Compound  Symmetry  System  Functional  Remark  Result
VW₃Cr₄  P4/mmm, No. 123  Fe at the vanadium position (Fe_V), 1 in every 4 substituted  r2SCAN meta-GGA  doubtful: the cells may be in different spin or electronic states, so their differences needn't come from the stated change  lattice constant a 2.997 Å; lattice constant c 11.95 Å; mean distance from the doped site to its 8 nearest neighbours 2.557 Å; change in volume per atom 0.795 %
BaTiO3  C2221  Rb substituting for Ba (site 2 of 2), 1 in 6  r2SCANh  -  calculated gap between filled and empty levels 1.662 eV; net spin moment of the cell 1 μB; largest spin moment on one atom 0.443 μB
stannite Cu₂ZnSiTe₄  I4̄2m, No. 121  Nb at the Zn position (NbZn), 1 in every 4 substituted  r2SCAN meta-GGA  -  substitution energy 2.0 eV
(100) VRh surface  Cmmm, No. 65  17.3 Å thick film  DFT (PBEsol)  -  surface energy 3.2 J/m2
(100) YRu₂GeSi surface  I4mm, No. 107  4.2 Å thick film  DFT-LDA  doubtful: it includes the strain energy of another functional's geometry  surface energy 2.3 J/m2
Al₅PSb₄  R3m, No. 160  Zn at the Al position (ZnAl) (site 1 of 5), 1 in every 20 substituted  r2SCAN meta-GGA  -  lattice constant a 4.254 Å; lattice constant c 52.66 Å; mean distance from the doped site to its 4 nearest neighbours 2.579 Å; change in volume per atom -0.243 %
Ti4WMn5  P4/mmm  -  r2SCAN meta-GGA  doubtful  net magnetic moment 0.2 μB/atom
InGa₅AlSb₇  Cm, No. 8  neutral vacant Ga site (VGa) (site 3 of 5), 28 atoms/cell  N12  -  calculated gap between filled and empty levels 0.000 eV
CsCeCdSe₃  Cmcm, No. 63  -  DFT (PBEsol)  -  largest spin moment on one atom 0.969 μB
Ra2MnF6  P-3m1  neutral H interstitial, 27-atom cell  RS-DDH  -  calculated widest gap near the Fermi level 6.053 eV; calculated gap between filled and empty levels 6.053 eV; net spin moment of the cell 16 μB; largest spin moment on one atom 4.642 μB
Sc₈SnSiGe₂S₄  C2/m, No. 12  -  TM  doubtful: it includes the strain energy of another functional's geometry  formation energy -1.3 eV/atom
(100) KAu₃Sn₃ surface  Pmmn, No. 59  11.6 Å thick film  vdW-DF-C09  doubtful: it includes the strain energy of another functional's geometry  surface energy 0.8 J/m2
(100) MgZrSb surface  P4/nmm, No. 129  10.8 Å thick film  DFT-LDA  doubtful: it includes the strain energy of another functional's geometry  surface energy 1.3 J/m2
Cs₂RuCl₂Br₄  I4/mmm, No. 139  neutral vacant Cl site (VCl), 36 atoms/cell  r2SCAN+rVV10  -  net spin moment of the cell 7 μB; largest spin moment on one atom 1.385 μB
BiInSe3  Pnma  (100) surface, 9.8 Å film  HSE06 hybrid DFT  -  mean distance to the nearest neighbour 2.689 Å; distance between the film's outermost nuclei 12.96 Å; shortest distance between two atoms 2.569 Å
MgAgCu2  I4/mmm  (100) surface, 7.7 Å film  DFT-LDA  -  calculated band gap 0.0 eV
CaNbRh₂  -  (110) film, film thickness ~9 Å, plane indexed on the ordered lattice, Li replacing the outermost Ca atoms  DFT (PBEsol)  -  mean distance to the nearest neighbour 2.664 Å; height between the outermost atoms 7.099 Å; distance from a replaced site to the nearest atom of the rest of the film 3.167 Å
BaSrZr₂O₆  I4̄2m, No. 121  -  TPSS  -  calculated smallest direct gap 3.724 eV
Ag4CdHgSn2S4Se4  P1  -  TPSSh  -  calculated band gap 0.7 eV
ZnIn₈  -  (100) film, ~10 Å slab cut parallel to {110} of the cubic parent structure, with Al occupying the outermost In sites  r2SCAN meta-GGA  -  work function 4.0 eV
In₂Ga₃N₅  Cm, No. 8  neutral Ga-on-In antisite defect (GaIn) (site 2 of 2), 30 atoms/cell  r2SCAN meta-GGA  -  mean outward shift of the defect site's first shell of neighbours -0.156 Å; largest shift of a host atom 0.206 Å
Rb2LiIrH6  P-3m1  (11-20) surface, 11.8 Å film  DFT-LDA  -  ionization energy 4.1 eV
(001) KHgSe surface  C2/m, No. 12  14.5 Å thick film  rSCAN  -  electron affinity 2.4 eV
(112̄0) NaMgCuF₆ surface  P312, No. 149  7.7 Å thick film  DFT (PBEsol)  -  net magnetic moment 0.1 μB/atom